## amorphous Ta2O5 with 4.7 OH per nm², carrying the product of O-H* + Ru(acac)2(CO)2 → O-Ru(acac)(CO)2* + Hacac, H2 adsorbed, 1.27 nm² cell
r2SCAN+rVV10 results
remark: one patch of a glass that a learned potential made; the precursor's own reaction is doubtful; the reference surface relaxed to a lower form; the slab has a lower form
d(H_ads–Ta_surf), shortest: 3.40 Å
net molecular charge in the adsorbed state (Bader partitioning): 0.00 e